Computed values

r2SCAN meta-GGA run on (10-10) Sc4AsTe3 surface (space group P6_3/mmc, No. 194) finished: non-dissociative NH3 adsorption energy with the r2SCAN functional = -1.16 eV
r2SCAN meta-GGA run on (001) Ba4Mg surface (space group I4/mmm, No. 139) finished: non-dissociative NH3 adsorption energy with the r2SCAN functional = -0.53 eV
r2SCAN meta-GGA run on Sc3ZrO (space group P4/mmm), (100) surface finished: non-dissociative NH3 adsorption energy with the r2SCAN functional = -1.12 eV
r2SCAN meta-GGA run on (103) Sc3PS2 surface (space group Immm, No. 71) finished: non-dissociative NH3 adsorption energy with the r2SCAN functional = -0.88 eV
r2SCAN meta-GGA run on (010) ZnInGeAs3 surface (space group Cm, No. 8) finished: non-dissociative NH3 adsorption energy with the r2SCAN functional = -1.21 eV
r2SCAN meta-GGA run on (110) Nb5Sb4 surface (space group I4/m, No. 87) finished: non-dissociative NH3 adsorption energy with the r2SCAN functional = -1.06 eV
r2SCAN meta-GGA run on Sc9As5O5 (space group P4/n), (001) surface finished: non-dissociative NH3 adsorption energy with the r2SCAN functional = -0.73 eV
r2SCAN meta-GGA run on (001) BaMgSi surface (space group P4/nmm, No. 129) finished: non-dissociative NH3 adsorption energy with the r2SCAN functional = -0.48 eV
r2SCAN meta-GGA run on pentacopper silicide (Cu5Si) (space group P-62m, No. 189), (0001)-oriented surface finished: non-dissociative NH3 adsorption energy with the r2SCAN functional = -0.59 eV
r2SCAN meta-GGA run on ZnNi4O5 (space group C2/m), (31-2) surface finished: non-dissociative NH3 adsorption energy with the r2SCAN functional = -0.88 eV
r2SCAN meta-GGA run on Mg2VO3 (space group P-3m1), (10-12) surface finished: non-dissociative NH3 adsorption energy with the r2SCAN functional = -0.86 eV
r2SCAN meta-GGA run on HfTi2P (space group Cmcm), (130) surface finished: non-dissociative NH3 adsorption energy with the r2SCAN functional = -1.22 eV
r2SCAN meta-GGA run on (131) FeSiB surface (space group Cmcm, No. 63) finished: non-dissociative NH3 adsorption energy with the r2SCAN functional = -0.80 eV
r2SCAN meta-GGA run on (110) Heusler Cu2ZrIn surface finished: non-dissociative NH3 adsorption energy with the r2SCAN functional = -1.34 eV
r2SCAN meta-GGA run on (111) Y3Tl surface (space group Pm-3m, No. 221) finished: non-dissociative NH3 adsorption energy with the r2SCAN functional = -0.96 eV
r2SCAN meta-GGA run on (100) spinel ZnV2O4 surface finished: non-dissociative NH3 adsorption energy with the r2SCAN functional = -1.29 eV
r2SCAN meta-GGA run on (112) SrGa4 surface (space group I4/mmm, No. 139) finished: non-dissociative NH3 adsorption energy with the r2SCAN functional = -0.75 eV
r2SCAN meta-GGA run on (20-1) Sc5Te8 surface (space group C2/m, No. 12) finished: non-dissociative NH3 adsorption energy with the r2SCAN functional = -1.55 eV
r2SCAN meta-GGA run on (0001) Hf2ZrC2 surface (space group R-3m, No. 166) finished: non-dissociative NH3 adsorption energy with the r2SCAN functional = -0.97 eV
r2SCAN meta-GGA run on PrAsO (space group Imm2), (011) surface finished: non-dissociative NH3 adsorption energy with the r2SCAN functional = -0.72 eV
r2SCAN meta-GGA run on (001) Nd4Ni3Ga surface (space group Pmm2, No. 25) finished: non-dissociative NH3 adsorption energy with the r2SCAN functional = -0.71 eV
r2SCAN meta-GGA run on (0001) 211 MAX phase Ta2AlC surface finished: non-dissociative NH3 adsorption energy with the r2SCAN functional = -1.03 eV
r2SCAN meta-GGA run on (130) Hf2ZrAs surface (space group Cmcm, No. 63) finished: non-dissociative NH3 adsorption energy with the r2SCAN functional = -1.31 eV
r2SCAN meta-GGA run on (001) Ba2In7Ge surface (space group P-4m2, No. 115) finished: non-dissociative NH3 adsorption energy with the r2SCAN functional = -0.63 eV